formula; symmetry; system; theory; remark; result
Ga-Zn-O in the amorphous phase (Ga:Zn at. ratio 2:1); -; O atom (bonded to 2 Ga and 1 Zn at 1.83 to 1.99 Å) (the higher in coupling of 2 such), pristine structure from quench run 4; HSE06 on r²SCAN geometries; "such values missed their lab check; a learned potential made the glass"; C_Q (e²qQ/h) of ¹⁷O 5.74 MHz
amorphous indium gallium zinc oxide with an atomic ratio of In:Ga:Zn = 2:3:1; -; "In atom (bonded to 6 O; 3.44 Å from the defect) at an O vacancy with one H 5.5 Å away (charge +1; as H on metal; the missing O was bonded to 1 In and 2 Ga; the metals nearest to the vacant site are Ga at 1.8 Å, Ga at 2.1 Å, In at 2.3 Å, Ga at 2.8 Å and Ga at 3.3 Å)"; HSE06 on r²SCAN geometries; "such values missed their lab check, which had only other elements; a learned potential made the glass"; ¹¹⁵In NQCC (C_Q) -313 MHz
amorphous Ga-Zn oxide (Ga:Zn = 1:1); -; "Ga atom (bonded to 4 O; 3.65 Å from the defect) at an O vacancy (charge +2; the missing O was bonded to 2 Ga and 2 Zn; nearest metals Ga at 2.2 Å, Zn at 2.4 Å, Zn at 2.5 Å, Ga at 2.6 Å and Ga at 3.2 Å)"; r²SCAN; "such values missed their lab check; a learned potential made the glass"; "⁷¹Ga quadrupole coupling C_Q (eQV_zz/h) -12.6 MHz; quadrupolar asymmetry parameter η_Q 0.77"
hexagonal GaN; -; Al on the Ga site neighboring H in an interstitial position, net magnetization 1 μB (q = 0), 0 μB (q = -1); HSE06; "one charge is never the lowest (negative U); the pair isn't bound at some charges; such values missed their lab check"; "ΔE_rel at q = 0, initial geometry q = -1 0.94 eV; Huang-Rhys parameter for charge state 0, from the relaxed geometry of charge state -1 21; effective phonon energy at charge 0, 0/-1 configuration coordinate 42 meV; ΔE_rel at q = -1, initial geometry q = 0 1.12 eV; Huang-Rhys parameter for charge state -1, from the relaxed geometry of charge state 0 22; effective phonon energy at charge -1, 0/-1 configuration coordinate 49 meV"
HfO2; Pca21; Y on Hf's site next to a vacancy of O, in its lowest form at each charge; HSE06; not checked against measurements; "change in defect formation energy at -1.5% volumetric strain under hydrostatic deformation, charge state -1, Fermi level at the VBM 100 meV; change in defect formation energy at +1.5% volumetric strain under hydrostatic deformation, charge state -1, Fermi level at the VBM -100 meV; formation enthalpy change of the defect in charge state -1 with -2% equibiaxial strain in the (001) plane, Fermi energy at the valence-band edge 152 meV; formation enthalpy change of the defect in charge state -1 with +2% equibiaxial strain in the (001) plane, Fermi energy at the valence-band edge -206 meV; ΔE^f (q = -1, E_F = E_v, σ ∥ [100], ε = -1%) 0 meV; ΔE^f (q = -1, E_F = E_v, σ ∥ [100], ε = +1%) -4 meV"
C; Fd3̄m, #227; interstitial oxygen atom at a pure-edge Lomer dislocation, Burgers vector 1/2⟨110⟩, line along ⟨110⟩, glide plane (001), core structure: 5/7 ring, one defect per 10.1 Å of line; HSE06 on r²SCAN geometries; "the same calculation in r2SCAN missed its lab check in Si; the crystal between the cell's cores is strongly sheared"; binding energy to the dislocation in charge state 0 (positive = attractive) 7.82 eV
clean Si₀.₅Ge₀.₅(100)-p(2×2) with asymmetric dimers after uptake of 4.9 HF/nm²; -; removal of one surface atom as SiF4(g), in-plane supercell area: 1.23 nm2; RPBE//r²SCAN+rVV10; "not checked against measurements; a rebuilt layer, which a real surface needn't reach; an upper bound; one random arrangement of the alloy"; removal energy of the most easily removed site found, with surface species providing any ligands 1.19 eV
the reaction HN(CH3)2* → N(CH3)2* + H* on Al-terminated NiAl(100); -; -; r²SCAN+rVV10//rev-vdW-DF2; the same calculation in rev-vdW-DF2 missed its lab check; "reaction barrier measured from the adsorbed reactant 0.84 eV; energy of the activated complex relative to the reactant in the gas phase -0.68 eV"
H abstraction from CH₃OH* forming CH₃O* and H* on Rh(111) functionalized with 1.3 acac per nm²; -; 1.57 nm² cell, acac: acetylacetonate; harmonic transition-state theory on RPBE//rev-vdW-DF2; any barrier to entering the layer is left out; log₁₀ of the reaction probability per gas-surface collision at 300 °C, without blocking by the layer -10.3
h-BN; P6₃/mmc, #194; C on the N site neighboring a vacant B site, at the measured lattice, charge -1, spin 1/2, about C1 symmetry, nucleus: N with 3 B at 1.42 to 1.63 Å, part of the defect, 2.82 Å from the atom with the most spin; r²SCAN on HSE06 geometries; "a lower, rearranged state exists; in a test radical the isotropic part was over 25% off the all-electron value"; "a_iso(¹⁴N) 0.17 MHz; ¹⁴N anisotropic hyperfine constant b (A∥ = a + 2b) 0.33 MHz"
amorphous indium gallium zinc oxide with an atomic ratio of In:Ga:Zn = 2:1:3; -; "Zn atom (bonded to 4 O; 3.98 Å from the defect) (the lower in coupling of 2 such) at an O vacancy (charge +2; the missing O was bonded to 3 In and 1 Zn; nearest metals In at 2.2 Å, Zn at 2.4 Å, In at 2.4 Å, In at 2.5 Å and Zn at 2.8 Å)"; HSE06 on r²SCAN geometries; "such values missed their lab check; a learned potential made the glass"; ⁶⁷Zn quadrupolar coupling constant C_Q 22.1 MHz
In-Zn-O in the amorphous phase (In:Zn at. ratio 1:5); -; "O atom (bonded to 3 In and 1 Zn; 3.13 Å from the defect) at an O vacancy holding one H (charge -1; as H on metal; the missing O was bonded to 2 In and 2 Zn; nearest metals Zn at 1.8 Å, In at 2.3 Å, In at 2.4 Å, Zn at 2.7 Å and Zn at 3.6 Å)"; HSE06 on r²SCAN geometries; "such values missed their lab check; a learned potential made the glass; it may ionize in a larger cell; metals trap two of the electrons, and in HSE06 such forms are almost never as stable as charge +1; the sign means little, as η is near 1"; C_Q (e²qQ/h) of ¹⁷O -2.56 MHz
ordered AlSb₀.₇₅As₀.₂₅; P4̄3m, #215; Mn on the Al site, atomically ordered alloy; r²SCAN+rVV10 with HSE06 band edges; this method missed its lab check; "highest stable charge state 0.00 e; lowest stable charge state -1 e"
B in place of Si at the MoSi₂(110) (tetragonal) / TaN(0001) (WC-type, N-terminated) coincidence interface; -; solute in place of Si, 2.1 Å away from the interface plane, areal density one solute per 0.71 nm², 4:9 cell matching, rotation angle 0.1°, TaN in-plane strains of 2.8% and 2.5%; r²SCAN; "not checked against measurements; an idealized interface, with no sites tried inside the TaN"; solute segregation energy, referenced to a substitutional site in bulk MoSi₂ (negative values favour segregation) -0.58 eV
one adsorbed hafnium atom at a step with a triangular microfacet (B type) on the (0001) surface of zinc; -; -; transition-state theory on PBEsol; "the same calculation in r2SCAN+rVV10 missed its lab check on barriers; probably depends on the cell's size; the prefactor is assumed, and may be tenfold off"; "adatom jump rate per path on the terrace at 25 °C 0.0022 s⁻¹; adatom jump rate per path on the terrace at 100 °C 3.5 s⁻¹; adatom jump rate per path on the terrace at 250 °C 17000 s⁻¹; adatom jump rate per path on the terrace at 400 °C 2e+06 s⁻¹"
α-cristobalite SiO₂(101) at a single-silanol coverage of 4.9 groups/nm²; -; etch step (*O)SiF2(CH3) + H2O(g) → *OH + SiF2(CH3)(OH)(g) (H2O breaking the last Si-O back bond), lateral cell size: 1.63 nm²; HSE06-D3(BJ)//r²SCAN+rVV10 with a CCSD(T) cluster correction; not checked against measurements; "pre-reaction adsorption energy (negative = favorable) -0.63 eV; reaction energy ΔE_r (free reactants → free products) 0.44 eV; energy of the adsorbed products relative to the separated reactants -0.26 eV; desorption energy of the gas-phase product 0.70 eV"